Calculated properties

According to DFT-r2SCAN, Ca3Rh4Sn2 (C2/m, No. 12) has an interband ε2 (3 eV) of 11 and an interband ε2 (5 eV) of 4.4.
At the DFT-r2SCAN level, Ga8RuY2 (P4/mmm, No. 123) shows an interband ε2 (0.5 eV) of 58, an interband ε2 (0.75 eV) of 48, an interband ε2 (1 eV) of 41, an interband ε2 (1.25 eV) of 37, an interband ε2 (1.5 eV) of 33 and an interband ε2 (2 eV) of 28.
At the DFT-r2SCAN level, InRu2Zr (Fm-3m, No. 225) shows an interband ε2 (0.5 eV) of 66, an interband ε2 (0.75 eV) of 12, an interband ε2 (1 eV) of 15, an interband ε2 (1.25 eV) of 12, an interband ε2 (1.5 eV) of 16 and an interband ε2 (2 eV) of 26.
According to DFT-r2SCAN, Pd3Sb (Pmmn, No. 59) has an interband ε2 (0.5 eV) of 72, an interband ε2 (0.75 eV) of 42, an interband ε2 (1 eV) of 26, an interband ε2 (1.25 eV) of 20, an interband ε2 (1.5 eV) of 16 and an interband ε2 (2 eV) of 15.
At the DFT-r2SCAN level, Al5Ca2Zn3 (P-4m2, No. 115) shows an interband ε2 (0.5 eV) of 23, an interband ε2 (0.75 eV) of 32, an interband ε2 (1 eV) of 35, an interband ε2 (1.25 eV) of 22, an interband ε2 (1.5 eV) of 25 and an interband ε2 (2 eV) of 32.
According to DFT-r2SCAN, Ag3Ca3P (Cmcm, No. 63) has an interband ε2 (3 eV) of 5.6 and an interband ε2 (5 eV) of 4.8.
At the DFT-r2SCAN level, Au3CaCu (I4mm, No. 107) shows an interband ε2 (3 eV) of 8.0 and an interband ε2 (5 eV) of 5.3.
According to DFT-r2SCAN, CuNdSb2 (P4/nmm, No. 129) has an interband ε2 (3 eV) of 17 and an interband ε2 (5 eV) of 8.4.